formula  system  functional  remark  result
non-crystalline Ge–Se–S (20 at.% Ge, 73 at.% Se and 7 at.% S)  -  r2SCAN+rVV10  a learned potential made the glass  density ρ 3.972 g/cc; tensile modulus 12.233 GPa; average CN 2.400; mean bond length 2.355 Å; energy of formation -0.104 eV per atom
a-Fe–B (65 at.% Fe and 35 at.% B)  -  DFT (r2SCAN)  a learned potential made the glass  density ρ 7.034 g/cc; average CN 11.787; mean bond length 2.376 Å; energy of formation -0.044 eV per atom
amorphous Hf55Sc25Al20 oxynitride with 50% N  -  r2SCAN+rVV10  a learned potential made the glass; this method failed its lab check; its conductivities tend to be low  k_AF (T = 600 K) 0.943 W/m-K
non-crystalline As–P–Te–Se (18 at.% As, 9 at.% P, 21 at.% Te and 52 at.% Se)  -  r2SCAN+rVV10  a learned potential made the glass  vibrational specific heat (harmonic, T = 100 K) 0.211 J/g·K; vibrational specific heat (harmonic, T = 150 K) 0.247 J/g·K; vibrational specific heat (harmonic, T = 200 K) 0.265 J/g·K; vibrational specific heat (harmonic, T = 250 K) 0.275 J/g·K; vibrational specific heat (harmonic, T = 300 K) 0.281 J/g·K; vibrational specific heat (harmonic, T = 400 K) 0.287 J/g·K
non-crystalline SiCN (atomic ratio Si:C:N = 60:27:13, 2.200 g/cc)  -  r2SCAN+rVV10  a learned potential made the glass; this method failed its lab check; its conductivities tend to be low  k_AF (T = 600 K) 0.860 W/m-K
a-W–Ir–Au (55 at.% W, 40 at.% Ir and 5 at.% Au)  -  DFT (r2SCAN)  a learned potential made the glass; not converged  thermopower S at T = 300 K 1.9 μV/K
non-crystalline InGaZnO (atomic ratio In:Ga:Zn:O = 14.3:14.3:14.3:57.1)  Ni replacing Zn, mean over sites  hybrid DFT (HSE06)  this method missed its lab check; a learned potential made the glass  vertical (Franck–Condon) +1 → 0 transition level above the VBM 2.17 eV; vertical defect level below E_c, charge state +1 to 0 0.52 eV; vertical (Franck–Condon) 0 → +1 transition level above the VBM 0.05 eV; vertical defect level below E_c, charge state 0 to +1 2.66 eV
a-Co–Fe–B (82 at.% Co, 5 at.% Fe and 13 at.% B)  -  DFT (r2SCAN)  a learned potential made the glass  density ρ 8.51 g/cc
non-crystalline Sn–Ga–Te (24 at.% Sn, 22 at.% Ga and 54 at.% Te)  -  r2SCAN+rVV10  a learned potential made the glass; this method failed its lab check; its conductivities tend to be low  κ_AF at 300 K 0.161 W/m-K; thermal diffusivity at 300 K 0.132 mm²/s
non-crystalline LaHfO (atomic ratio La:Hf:O = 18.2:18.2:63.6)  Ge replacing Hf, mean over sites  hybrid DFT (HSE06)  this method missed its lab check; a learned potential made the glass  vertical (Franck–Condon) +1 → 0 transition level above the VBM 2.58 eV; vertical defect level below E_c, charge state +1 to 0 2.75 eV; vertical (Franck–Condon) -1 → 0 transition level above the VBM 1.66 eV; vertical defect level below E_c, charge state -1 to 0 3.65 eV; vertical (Franck–Condon) -1 → -2 transition level above the VBM 4.56 eV; vertical defect level below E_c, charge state -1 to -2 0.76 eV
amorphous Zr90La10 oxynitride with 50% N  -  r2SCAN with HSE06's shift  a learned potential made the glass  calculated Tauc optical gap 2.976 eV; refractive index n at λ = 633 nm 2.588
a-FeP (atomic ratio Fe:P = 80:20)  -  DFT (r2SCAN)  a learned potential made the glass  density ρ 7.11 g/cc